We ran DFT-LDA on a (100)-oriented tetragonal Al2Sc2Zn surface (P4/mbm, No. 127) (9.8 Å film) and found that its DOS within ~0.2 eV of EF is 0.922 states/eV per atom.

We ran DFT-LDA on tetragonal Au5LiNi14 (I4/m, No. 87) and found that its DOS within ~0.4 eV of EF is 1.484 states/eV per atom, its spin polarisation of the electronic states near the Fermi level is -49.56 % and its maximum local spin moment is 0.482 μ_B.

When a neutral Ga interstitial (Ga(i)) in tetragonal Ag3Al4GaSr2 (P-4m2, No. 115) (30-atom cell, from the pure elements) is calculated with HSE06 hybrid DFT (remark: doubtful: it includes the strain energy of another functional's geometry), the defect formation enthalpy ΔHf is 0.95 eV.

We ran HSE06+D3 on a two-dimensional crystal of orthorhombic MgO3Sn2 (Pmm2, No. 25) (1 layer) and found that its theoretical band gap is 3.38 eV.

We ran rigid-ion Morse (force field) on the (100) surface of K2NiF4-type Ca2SiO4 (I4/mmm) (7.1 Å film) and found that its specific surface energy is 1.43 J/m2.

When a substitutional I impurity at the Cl site (I(Cl)) (site 2 of 4) in monoclinic CCl8Sc5 (C2/m, No. 12) (1 in 16) is calculated with mBEEF, the DOS within ~0.4 eV of EF is 0.338 states/eV per atom.

We ran TM on a substitutional W impurity at the Ta site (W(Ta)) (next to 6 N) in orthorhombic CN5Nb4Ta2 (Pmm2, No. 25) (1 in 8) and found that its DOS within ~0.4 eV of EF is 0.266 states/eV per atom.

We ran HSE06 hybrid DFT on Mn substituting for Hf (14-fold site) in Hf3GaC (Cmcm) (8.33% Mn) and found that its DOS within ~0.4 eV of EF is 0.407 states/eV per atom, its spin polarisation of the electronic states near the Fermi level is 4.31 %, its total magnetization of the cell is 3.274 μ_B and its maximum local spin moment is 3.624 μ_B.

When a (11-20) thin film of lead monotelluride (about 11 Å thick, with Hg for the outermost Pb) is calculated with optB86b-vdW, the VBM depth below vacuum is 4.97 eV.

We ran HSE06 hybrid DFT on tetragonal FePd4 (I4/m, No. 87) and found that its formation enthalpy is -0.30 eV per atom.

When triclinic Co5MoPtTa (P1, No. 1) is calculated with GGA-PBEsol, the theoretical band gap is 0.00 eV.

We ran r2SCAN meta-GGA on tetragonal Al3CoRu2 (I4/mmm, No. 139) and found that its a-axis lattice constant is 4.145 Å and its length of lattice vector c is 17.69 Å.